First-principles data

r2SCAN + Boltzmann transport with a constant mean free path gives intermetallic YZn3 in #62 (r²SCAN meta-GGA geometry, axes labelled c, a, b from longest to shortest) (remark: this method missed its lab check) an apparent carrier concentration from the magnitude of the mean Hall coefficient at 295 K of 1.89 ×10²² cm⁻³ and a μH/λ at 295 K (mean free path λ in nm) of 1.89 cm² V⁻¹ s⁻¹.
r2SCAN+rVV10//rev-vdW-DF2 predicts that an adlayer of dmpd on Ru(10-11) (0.93 nm² cell, dmpd: 2,4-dimethylpentadienyl) (remark: not checked against measurements; a forced packing, past saturation) has a mean formation energy per adsorbate at 3.2 per nm², against CH4(g) and H2(g) of 5.86 eV.
rev-vdW-DF2 predicts that CCHCHCHC on the (111) surface of copper (remark: this method missed its lab check) has an E_form using CH4 gas and H2 gas as references of 7.57 eV.
r2SCAN on HSE06 geometries gives a Si monovacancy in hafnon (HfSiO4) (charge +1, spin 3/2, about Cs symmetry, nucleus: Hf with 8 O at 2.11 to 2.22 Å, 4.63 Å from the atom with the most spin) (remark: this charge is never the stable one; a lower, rearranged state exists; the state is in doubt; the ground state is unsure) a ∫(ρ↑ − ρ↓) dV over the atom's Voronoi cell of -0.012 electrons.
PBEsol on HSE06 geometries gives As on Si's site next to P on Si's site in alpha-quartz SiO2 in P3221 (charge +1, spin 1/2, about C1 symmetry, nucleus: As with 4 O at 1.72 to 2.01 Å, part of the defect and with the most spin) (remark: this charge is never the stable one; the isotropic part lacks core polarization; in a test radical the isotropic part was over 25% off the all-electron value) a ⁷⁵As isotropic hyperfine coupling constant a_iso of 4277 MHz and a b(⁷⁵As) (anisotropic hf term, A∥ = a + 2b) of 74.1 MHz.
PBEsol on rescaled r2SCAN geometries gives a freestanding 3.09-nm-thick (10-10)-oriented thin film of Os in #194 (26 atomic layers thick, outermost Os layer on each side 0.79 Å from the subsurface layer before relaxation) (remark: functionals differ widely on its moments) a DOS at EF of 0.718 states/(eV atom).
r2SCAN+rVV10//rev-vdW-DF2 gives splitting of CH2OH* into co-products CH2* and OH* on the (111) face of iridium (remark: the same calculation in rev-vdW-DF2 missed its lab check; further bonds break past the saddle) an energy barrier for the surface reaction from the adsorbed initial state of 0.79 eV.
HSE06-D3(BJ)//r2SCAN+rVV10 predicts that the reaction SiCl4(g) + H* → SiCl3* + HCl(g) (exchange with a surface group; the two bonds swap partners) at a surface Si atom on Si(110) surface with H termination (in-plane supercell area 1.25 nm²) (remark: not checked against measurements) has a transition-state energy relative to the adsorbed state of 2.72 eV, an energy of the transition state above the separated reactants of 2.31 eV, a backward barrier from the adsorbed products of 2.07 eV and an overall kinetic barrier for reaction and desorption (largest cumulative climb between any state and a later one) of 2.72 eV.